Calculated properties

non-crystalline Al2O3 with 7.2 surface OH groups per square nanometer, MoCl5 adsorbed on a full inhibitor layer of pivalic acid (bound by tBuCOOH + OH* → C5H9O2* + H2O; 3.6 per nm²), 1.11 nm² periodic slab, gas held at 10 Pa by transition-state theory on r2SCAN+rVV10 (remark: not checked against measurements; one patch of a glass that a learned potential made; the slab has a lower form; with estimated vibrations) → log10(equilibrium coverage) of the molecularly adsorbed species at 400 °C, as a fraction of sites and with reactions neglected -10.4
non-crystalline HfO2 with 6.7 surface OH groups per square nanometer, methoxo(methyl)bis(methylcyclopentadienyl)hafnium adsorbed on a full inhibitor layer of aniline (bound by aniline + OH* → C6H6N* + H2O; 4.2 per nm²), less one molecule per cell,, 1.19 nm² periodic slab, gas held at 10 Pa by transition-state theory on ωB97M-V//r2SCAN+rVV10 (remark: not checked against measurements; one patch of a glass that a learned potential made; with estimated vibrations) → log10(equilibrium coverage) of the molecularly adsorbed species at 250 °C, as a fraction of sites and with reactions neglected -5.0